Calculated properties

compound; symmetry; system; method; defect formation enthalpy ΔHf [eV]
SnSi3 (tin silicide); Cm; Si(Sn) (q = 0), supercell of 40 atoms, under tin-rich conditions; PET-OMat-S (machine-learned potential); -0.65